Simulation summary

Ga_Zn in BaNi3Zn2 (space group P6/mmm) (doped with 8.33% gallium) was studied in OFR2, where its density of states within about 0.4 eV of the Fermi level equals 0.505 states/eV per atom. Ca_In in rock-salt InSe (space group Fm-3m) (1-in-16 replacement) was studied in r²SCAN+SOC, where its density of states within about 0.4 eV of the Fermi level equals 0.402 states/eV per atom. A neutral Fe-on-Ti antisite in Ti2FeIr (space group P4/mmm) (32-atom cell) was studied in MS0, where its density of states within about 0.4 eV of the Fermi level equals 0.513 states/eV per atom, its spin polarisation near the Fermi level equals 32.87 %, its net spin moment of the cell equals 7.2 μB and its largest spin moment on one atom equals 2.686 μB. CuHf2Bi3 (space group P-4m2) was studied in r²SCAN+D3(BJ)+SOC, where its density of states within about 0.4 eV of the Fermi level equals 0.503 states/eV per atom. Within DFT (PBEsol), V_N (q = 0) in Ti6Ga2N (space group P4/mmm) (36-atom supercell) is found to have a density of states within about 0.4 eV of the Fermi level of 1.089 states/eV per atom. RuIn2 (space group P4/mmm) was studied in r²SCAN+D3(BJ), where its density of states within about 0.4 eV of the Fermi level equals 0.437 states/eV per atom. Ca_Ba in Ba2Au4Sn3Sb (space group C222) (1-in-6 replacement) was studied in rev-vdW-DF2, where its density of states within about 0.4 eV of the Fermi level equals 0.418 states/eV per atom. Within r²SCAN+SOC, Au_Zn (next to 2 Sc, 2 Y and 10 Zn) in YScZn6 (space group P4/mmm) (1-in-24 replacement) is found to have a density of states within about 0.4 eV of the Fermi level of 0.264 states/eV per atom. Within HSE12, Pd substituting for Au (site 2 of 2) in ScRhAu2 (space group I-4m2) (1 in 16) is found to have a density of states within about 0.4 eV of the Fermi level of 0.317 states/eV per atom. Within DFT (PBEsol), Fe substituting for Mn in hexagonal MnCoGe (space group P63/mmc) (8.33% Fe) is found to have a density of states within about 0.4 eV of the Fermi level of 0.806 states/eV per atom, a spin polarisation near the Fermi level of -15.17 %, a net spin moment of the cell of 34.05 μB and a largest spin moment on one atom of 2.654 μB. Ag_Ir in fcc Ir (space group Fm-3m) (doped with 6.25% silver) was studied in DFT-LDA, where its density of states within about 0.4 eV of the Fermi level equals 0.970 states/eV per atom. Co_Ni (site 1 of 2) in TiNi3 (space group C2/m) (1-in-27 replacement) was studied in BEEF-vdW (remark: doubtful: the average over energy may be far from the value at the Fermi level itself, and can even change the other way), where its density of states within about 0.4 eV of the Fermi level equals 0.464 states/eV per atom. Te_Pd (q = 0) in kotulskite (PdTe) (32-atom supercell) was studied in r2SCAN meta-GGA, where its density of states within about 0.4 eV of the Fermi level equals 0.510 states/eV per atom. A neutral Au vacancy (4-fold site) in Sr2Au3Zn4Sn (space group P-4m2) (30-atom cell) was studied in r2SCAN meta-GGA, where its density of states within about 0.4 eV of the Fermi level equals 0.412 states/eV per atom. PtHg4Cu3 (space group Pmmm) was studied in AM05, where its density of states within about 0.4 eV of the Fermi level equals 0.302 states/eV per atom. Within rev-vdW-DF2, W_Ta (site 2 of 4) in Ta7Mo (space group P2/m) (1-in-28 replacement) is found to have a density of states within about 0.4 eV of the Fermi level of 1.192 states/eV per atom. BaLaAs (space group Fmmm) was studied in WC, where its density of states within about 0.4 eV of the Fermi level equals 0.986 states/eV per atom. Within vdW-DF, Hf2IrAl3 (space group P6_3/mmc) is found to have a density of states within about 0.4 eV of the Fermi level of 0.815 states/eV per atom. Within vdW-DF3-opt2, Ta6Nb5 (space group C2/m) is found to have a density of states within about 0.4 eV of the Fermi level of 1.374 states/eV per atom. V_Al (q = 0) in AgAl (space group Pmmn) (32-atom supercell) was studied in r2SCAN meta-GGA, where its density of states within about 0.4 eV of the Fermi level equals 0.255 states/eV per atom. A neutral Cu vacancy in Ag4CuIn3 (space group P3m1) (32-atom cell) was studied in r²SCAN+D3(BJ)-ATM (remark: doubtful), where its density of states within about 0.4 eV of the Fermi level equals 0.284 states/eV per atom. La5Ru2Ga (space group Fmmm) was studied in HSE06 hybrid DFT, where its density of states within about 0.4 eV of the Fermi level equals 0.740 states/eV per atom. TiMo2Si2C5 (space group P3m1) was studied in r²SCAN+SOC, where its density of states within about 0.4 eV of the Fermi level equals 0.476 states/eV per atom. Within HISS, Pt_Rh in SrRhNiGa2 (space group I-4m2) (1-in-5 replacement) is found to have a density of states within about 0.4 eV of the Fermi level of 0.319 states/eV per atom.